rev-vdW-DF2 run on copper dialuminide (CuAl₂) (I4/mcm), (301)-oriented surface, outer planes as cut: Cu/Al/Al/Cu at depths of 0.0/0.4/0.5/0.9 Å, axes: 6.0 × 6.0 × 4.9 Å (remark: not checked against measurements) finished: work function φ = 4.30 eV
r2SCAN run on amorphous InGaZnO_x (In/Ga/Zn molar ratio 1/2/1), Ga atom (neighbours O at 1.81, 1.86 and 1.92 Å; H at 1.55 Å; nearest metal Zn at 2.99 Å; 1.55 Å from the defect) at an O vacancy holding one H (charge -1; as H on metal; the missing O was bonded to 3 In and 1 Ga; nearest metals Ga at 2.3 Å, In at 2.3 Å, In at 2.4 Å, In at 2.5 Å and Zn at 3.1 Å) (remark: such values missed their lab check; a learned potential made the glass; it may ionize in a larger cell; metals trap two of the electrons, and in HSE06 such forms are almost never as stable as charge +1; includes a lasting rearrangement of the glass) finished: C_Q(⁷¹Ga) = 23.7 MHz, asymmetry parameter η of the electric field gradient tensor = 0.82
detailed balance with unit sticking on r²SCAN+rVV10//rev-vdW-DF2 run on cyclo[CH2CH2CH2CHCH] adsorbed on Al-terminated γ-TiAl(110) (remark: the same calculation in rev-vdW-DF2 missed its lab check on binding energies; the slab's lower magnetic state isn't used) finished: base-10 logarithm of the desorption rate constant in s⁻¹ at 200 °C = 10.6, base-10 logarithm of the desorption rate constant in s⁻¹ at 300 °C = 11.5, base-10 logarithm of the desorption rate constant in s⁻¹ at 400 °C = 12.1
PBEsol run on orthorhombic Pca2₁ Hf₀.₅Zr₀.₅O₂, clamped to the polar phase's (111) plane at -3% biaxial strain, in its own lowest orientation, one quasi-random Hf16Zr16O64 cell (remark: not checked against measurements) finished: computed band gap Eg = 4.02 eV